rutile-phase GeO2 (space group P42/mnm) with 4.17% of the Ge atoms replaced by Zr (1.5×10²¹ cm⁻³), periodic dopants in charge state q = 0, undoped lattice parameters from r2SCAN, w/o SOC by HSE06 on r²SCAN geometries (remark: not checked against measurements) -> electron–dopant scattering potential (rms matrix element × cell volume) for states 0.73 Å⁻¹ apart and 1.54 eV from the band edge 20 eV Å³
fluorinated monoclinic ZrO2(-111), with 18.0 F per nm², ligand transfer F* + AlCl(CH3)2 → Cl* + AlF(CH3)2, which hands Cl to a top Zr atom (originally bonded to 5 F and 3 O; already with 2 Cl in place of as many F), 1.33 nm² cell by r²SCAN+rVV10 (remark: not checked against measurements; the starting surface has a lower form; the surface is metastable, as it has a lower form) -> energy of the most stable bound state found, relative to the separated reactants -1.84 eV
ZrC [Fm-3m], boron hopping between interstitial positions by r²SCAN+rVV10 on rescaled r²SCAN geometries (remark: not checked against measurements) -> Em (3D diffusion, without ZPE) 0.41 eV, ZPE-corrected 3D migration barrier (ZPE from r2SCAN) 0.41 eV
vacant oxygen site near the boundary between amorphous SiO2 and the (-201) face of β-phase Ga2O3, 6.1 Å into the β-Ga2O3 from interface 1, total charge 0, reaction: the O vacancy + H2 → 2 H on its cations by HSE06 + transition-state theory with a kT/h prefactor (remark: one path at one site in one model; the H2 is bound to the site; not checked against measurements) -> log10(k_rev/s⁻¹) with zero-point energy correction at 125 °C -8.1, log10(k_rev/s⁻¹) with zero-point energy correction at 400 °C 0.7
reaction Ti(CH3)2Cp2* + H* → Ti(CH3)Cp2* + CH4* on Si-terminated C54-TiSi2(111) precovered with 13.2 H per nm², cell cross-section 1.82 nm^2 by rev-vdW-DF2 (remark: this method missed its lab check on clean surfaces' barriers; the surface itself rearranges; the layer rearranges into a lower form than its reference; the layer has a lower arrangement that the search missed; the search may have missed a lower arrangement of the layer; may include a further rebuilding of the surface; only an estimate, as no saddle converged) -> reaction barrier referenced to the separately adsorbed reactants 1.06 eV
WSi2 [I4/mmm], isolated 4.09 nm thick (110) slab, decomposed using atomic-sphere projections, conduction along [1-1-1] at 300 K, film of 18 atomic planes by r²SCAN -> percentage of ballistic conductance due to states more than 75% localized within 5 Å of the surface 44 %
carbon-bridged OSG (SiCOH) with bridging CH2:O = 1:3 (model Si32C16O48H32), reaction Si-O + H2S → Si-SH + H-O of one molecule with one Si-O bond, at the top of the barrier, where Si bonded to 3 O and 1 C is attacked and O bonded to 2 Si (bond angle 138°) leaves, for one 1.63 Å bond chosen for a low TS by r²SCAN+rVV10 (remark: the glass is a bond-switching model) -> distance of the departing oxygen atom from the attacked silicon atom 2.34 angstrom, r(Si_attacked–S_molecule) 2.25 angstrom, internuclear distance r from the transferred H to the S of the attacking molecule 2.03 angstrom, distance between the leaving O and the transferred H 0.98 angstrom
(CH3)2NNH2 adsorbed on Ru(0001) precovered with 9.8 CO per nm², 1.02 nm² cell by rev-vdW-DF2 (remark: this method missed its lab check on clean surfaces; the layer rearranges into a higher form than its reference, and a lower one may exist) -> chemisorption or physisorption energy (negative if bound) -1.54 eV, shift in adsorption energy vs. the clean surface (positive if weaker) 0.26 eV